formula; space group; functional; remark; highest phonon wavenumber at q = 0 (without LO–TO splitting) [1/cm]
Wadsley–Roth Nb₉O₂₁(PO₄); I4̄; r²SCAN; "has imaginary modes; without LO-TO splitting"; 1082
NiVAsO₆; P3̄1c; r2SCAN+U; "has imaginary modes; without LO-TO splitting"; 745